Task: estimate the DFT (r2SCAN) result for Cu3Pd3Se8 (R-3m).
Answer: ε″ (interband, 0.5 eV) 35, ε″ (interband, 0.75 eV) 29, ε″ (interband, 1 eV) 23, ε″ (interband, 1.25 eV) 24, ε″ (interband, 1.5 eV) 25 and ε″ (interband, 2 eV) 20

Task: estimate the DFT (r2SCAN) result for Ti2NbC (R-3m).
Answer: Nb NQCC (absolute value) 15.4 MHz, Nb NQR frequency ν_NQR (highest line) 2.57 MHz, principal EFG component V_zz at the C site 0.11 ×10²¹ V/m² and electric field gradient asymmetry η at the carbon nucleus 0.00

Task: estimate the r2SCAN+rVV10 result for Pd2GaTe3 (P-3m1).
Answer: average Bader volume of Pd 19.1 Å³, average Bader volume of Ga 19.3 Å³ and average Bader volume of Te 28.0 Å³

Q: What does hybrid DFT (HSE06) give for La2Cu(SeO3)4 (P21/c)?
A: The computed band gap is 4.15 eV.

Q: What does DFT (r2SCAN) give for Sr3Pt4Si2 (C2/m)?
A: The plasma energy is 3.13 eV, the root-mean-square Fermi velocity is 4.95 ×10⁵ m/s, the resistivity–mean free path product (ρλ) is 27.4 ×10⁻¹⁶ Ω m², the minimum plasma frequency is 1.18 eV, the maximum plasma frequency is 4.43 eV and the ρλ product along the best axis is 14.7 ×10⁻¹⁶ Ω m².

Q: What does DFT (r2SCAN) give for La3Ag (P4/mmm)?
A: The Bader partial charge averaged over La sites is 0.44 e and the Bader partial charge averaged over Ag sites is -1.33 e.

Q: What does DFT (r2SCAN) give for Rh4ZnAl3 (Pmmm)?
A: The abs. cross section per particle volume (small sphere in water, 400–700 nm) is 16 μm²/μm³ and the abs. cross section per particle volume (small sphere in water, 700–1350 nm) is 6.2 μm²/μm³.

Q: What does r2SCAN+rVV10 give for Sr2GaSbP (P21/m)?
A: The ε″ (interband, 3 eV) is 9.5 and the ε″ (interband, 5 eV) is 8.2.

Q: What does r2SCAN+rVV10 give for (NH4)2Si(NH3)S3·2NH3 (P-1)?
A: The average Bader volume of Si is 5.2 Å³, the average Bader volume of N is 17.4 Å³, the average Bader volume of H is 3.3 Å³ and the average Bader volume of S is 35.3 Å³.

Q: What does DFT (r2SCAN) give for In4Sn5Bi (P4/mmm)?
A: The 5s orbital population per In atom (occupied states) is 1.4, the barycentre of the filled part of the In 5s band referenced to the Fermi energy is -4.41 eV, the 5p orbital population per In atom (occupied states) is 1.7, the barycentre of the filled part of the In 5p band referenced to the Fermi energy is -4.10 eV, the 5s orbital population per Sn atom (occupied states) is 1.7 and the barycentre of the filled part of the Sn 5s band referenced to the Fermi energy is -6.47 eV.

Q: What does r2SCAN+U give for Y2CoTiO6 (P21/c)?
A: The dE_g/dP is -12.8 meV/GPa, the computed derivative of the band gap with respect to ln V is 2.34 eV, the computed volume deformation potential of the minimum direct band gap is 2.05 eV, the d ln μ/d ln V of the magnetic moment μ is 0.02 and the bulk modulus B is 183 GPa.

Q: What does DFT (r2SCAN) give for Pd4CuAu4 (I4/mmm)?
A: The stiffness coefficient c11 is 241 GPa, the stiffness coefficient c12 is 119 GPa, the stiffness coefficient c13 is 154 GPa, the stiffness coefficient c33 is 194 GPa, the stiffness coefficient c44 is 62.8 GPa and the stiffness coefficient c66 is 16.4 GPa.

Task: estimate the r2SCAN+rVV10 shifted to the HSE06 gap result for K4CeSm3S8 (R-3m) (remark: 4f levels left out).
Answer: E_onset (direct absorption, α = 1/μm) 3.17 eV, computed absorption onset relative to the band gap 0.34 eV, E_onset (direct absorption, α = 10/μm) 5.37 eV, direct contribution to the absorption coefficient at 589 nm 0.00 per μm and theoretical maximum power conversion efficiency of a 0.5 μm thick solar cell from direct absorption 2.8 %

Task: estimate the DFT (r2SCAN) result for Ba5AlIr2O11 (Pnma).
Answer: principal EFG component V_zz at the Al site -2.25 ×10²¹ V/m², electric field gradient asymmetry η at the aluminum nucleus 0.55, Al NQCC (absolute value) 7.97 MHz and Al NQR frequency ν_NQR (highest line) 2.27 MHz

Task: estimate the DFT (r2SCAN) result for Ba2Pd3Sn4Bi (P-4m2).
Answer: CIELAB lightness L* 77, CIE 1976 a* coordinate 1, CIE 1976 b* coordinate 6 and chroma C* 6

Task: estimate the r2SCAN+rVV10 result for 3R-molybdenum sulfide selenide.
Answer: principal EFG component V_zz at the S site -5.21 ×10²¹ V/m², electric field gradient asymmetry η at the sulfur nucleus 0.00, S NQCC (absolute value) 8.74 MHz and S NQR frequency ν_NQR (highest line) 4.37 MHz

Q: What does DFT (r2SCAN) give for Pd6GaTe (P4/mmm) (remark: metallic, and in good metals electrons carry most of the heat)?
A: The K/G is 3.68, the longitudinal wave speed c_L is 4.42 km s⁻¹, the v_t is 1.97 km s⁻¹, the average sound velocity is 2.23 km s⁻¹, the θ_D is 265 K and the κ_ph,min is 0.74 W/(m·K).

Task: estimate the DFT (r2SCAN) result for Sr2AuZn2 (Amm2).
Answer: CIELAB lightness L* 78, CIE 1976 a* coordinate 3, CIE 1976 b* coordinate 7 and chroma C* 8

Q: What does DFT (r2SCAN) give for ZnHf(SO4)3 (R3c)?
A: The Bader partial charge averaged over Zn sites is 1.56 e, the Bader partial charge averaged over Hf sites is 2.86 e, the Bader partial charge averaged over S sites is 4.15 e and the Bader partial charge averaged over O sites is -1.41 e.

Q: What does DFT (r2SCAN) give for LiSrIrH6 (F-43m)?
A: The shortest Ir–H bond length is 1.67 Å, the shortest Li–H bond length is 2.59 Å and the shortest Sr–H bond length is 2.59 Å.

Task: estimate the r2SCAN+U result for Sr2Cr2O5N (P4/mmm).
Answer: N NQCC (absolute value) 2.23 MHz and N NQR frequency ν_NQR (highest line) 1.84 MHz

Task: estimate the DFT (r2SCAN) result for Zr2Mn7 (Cm).
Answer: magnetization 0.43 T and spin polarization at the Fermi level 14 %

Q: What does DFT (r2SCAN) give for Hf2ZrNiPt2Al3 (Amm2)?
A: The ε_1 at 633 nm is 4.5 and the imaginary part of the dielectric function at 633 nm is 27.

Task: estimate the DFT (r2SCAN) result for MnCoIr6 (P4/mmm).
Answer: plasma energy 5.52 eV, root-mean-square Fermi velocity 4.44 ×10⁵ m/s, resistivity–mean free path product (ρλ) 7.91 ×10⁻¹⁶ Ω m², minimum plasma frequency 4.98 eV, maximum plasma frequency 5.76 eV and ρλ product along the best axis 7.29 ×10⁻¹⁶ Ω m²

Q: What does DFT (r2SCAN) give for Ca2Ir3O9 (Im-3)?
A: The principal EFG component V_zz at the Ca site is 5.75 ×10²¹ V/m², the electric field gradient asymmetry η at the calcium nucleus is 0.08, the Ca NQCC (absolute value) is 5.68 MHz and the Ca NQR frequency ν_NQR (highest line) is 1.22 MHz.

Task: estimate the r2SCAN+rVV10 shifted to the HSE06 gap result for Sr3CeTh2As6 (C2/m).
Answer: computed absorption onset relative to the band gap 0.58 eV, E_onset (direct absorption, α = 10/μm) 1.60 eV, direct contribution to the absorption coefficient at 589 nm 33 per μm and theoretical maximum power conversion efficiency of a 0.5 μm thick solar cell from direct absorption 16.7 %

Q: What does r2SCAN+U give for Sr4NbVO8 (Cmmm)?
A: The dE_g/dP is -16.8 meV/GPa, the computed derivative of the band gap with respect to ln V is 2.23 eV, the computed volume deformation potential of the minimum direct band gap is 1.47 eV, the d ln μ/d ln V of the magnetic moment μ is 0.33 and the bulk modulus B is 133 GPa.

Q: What does DFT (r2SCAN) give for Ce2Hf2O5Se2 (I4/mmm)?
A: The computed minimum direct band gap is 0.53 eV and the computed energy gap including spin-orbit interaction is 0.49 eV.

Q: What does r2SCAN shifted to the HSE06 gap give for strontium dicarbide-II (C2/c)?
A: The long-wavelength index of refraction is 1.85, the ion-clamped dielectric constant is 3.44, the real part of the complex refractive index at 589 nm is 1.90, the double refraction at long wavelengths is 0.139, the birefringence at 589 nm is 0.158 and the Abbe value is 26.

Q: What does DFT (r2SCAN) give for LaMg11Pt (C2/m)?
A: The ε_1 at 633 nm is -17 and the imaginary part of the dielectric function at 633 nm is 18.

Task: estimate the r2SCAN+rVV10 result for K5PaTe5 (C2/m).
Answer: principal EFG component V_zz at the Pa site 31.9 ×10²¹ V/m² and electric field gradient asymmetry η at the protactinium nucleus 0.20

Task: estimate the r2SCAN+rVV10 result for C20H28CuN10O8 (P-1).
Answer: shortest C–H bond length 1.08 Å, shortest O–N bond length 1.25 Å, shortest C–N bond length 1.33 Å, shortest C–O bond length 1.41 Å and shortest Cu–N bond length 1.99 Å